DFT results

compound, symmetry, case, method, remark, result
SnGe3SSe3, Pm, "neutral vacant Sn site, 32-atom cell, chemical potentials of the pure elements", DFT-r2SCAN, doubtful: it includes the strain energy of another functional's geometry, formation energy E_f 1.70 eV
Ti2TaNbAl12, Pmmm, "neutral Ta-on-Al antisite (site 1 of 6), 32-atom cell", r2SCAN+rVV10, -, mean density of states in a window of roughly ±0.4 eV centred on E_F 0.297 states/eV per atom
In2Ga2AlP5, Cm, -, PBE+D3, -, electron band mass 0.10 m_e
NbVCO, R3m, "(11-20) surface, 9.1 Å film", DFT-PBEsol, -, WF 3.78 eV